Crystal  Symmetry  Case  Theory  Remark  Surface energy [J/m2]
tetragonal lanthanum tantalum nitride (La₃Ta₂N₆)  I4/mmm  (101) face, film 4.0 angstroms in thickness  DFT-r2SCAN  -  1.31
orthorhombic intermetallic TaNbMo₂(100) slab  Cmm2  film 9.5 angstroms in thickness  HSE12s+SOC  doubtful: it includes the strain energy of another functional's geometry  3.33
orthorhombic strontium selenite(100) slab  Pnma  film 12.5 angstroms in thickness  r²SCAN+D3(BJ)-ATM  -  0.44
Rh8Al  I4/mmm  (110) surface, 22.7 Å film  DFT-HSE06  doubtful: it includes the strain energy of another functional's geometry  2.21
Ca2Pd3  Cmce  (110) surface, 4.7 Å film  PET-OMat-S (machine-learned potential)  -  0.99
tetragonal intermetallic FeNi₆(100) slab  I4/mmm  film 6.1 angstroms in thickness  EAM (force field)  -  2.01
monoclinic La₅P₄Sb(100) slab  C2/m  film 6.2 angstroms in thickness  DFT-r2SCAN  -  1.50
LaPdAs  P63/mmc  (11-20) surface, 6.5 Å film  DFT-r2SCAN  -  1.26
YAgCu  I4mm  (110) surface, 10.0 Å film  DFT-HSE06  doubtful: it includes the strain energy of another functional's geometry  1.01
tetragonal intermetallic Sc₅Ru₄Au(110) slab  P4/mmm  film 4.5 angstroms in thickness  r²SCAN+SOC  doubtful: it includes the strain energy of another functional's geometry  1.81
TiRh5  Cmmm  (100) surface, 7.6 Å film  DFT-PBEsol  -  2.84
tetragonal intermetallic CaAu₂In₂(100) slab  I4/mmm  film 6.5 angstroms in thickness  DFT-r2SCAN  -  0.74
CsYMnBr6  P312  (11-20) surface, 10.5 Å film  DFT-PBEsol  -  0.17
orthorhombic intermetallic BaPtBi₃(010) slab  Pmn2₁  film 19.6 angstroms in thickness  vdW-DF3-opt2  doubtful: it includes the strain energy of another functional's geometry  0.43
tetragonal intermetallic Fe₄NiAl₅(110) slab  P4/mmm  film 8.1 angstroms in thickness  DFT-r2SCAN  -  1.37
tetragonal intermetallic NbW₂Mo₄(110) slab  I4mm  film 11.1 angstroms in thickness  N12  doubtful: it includes the strain energy of another functional's geometry  3.21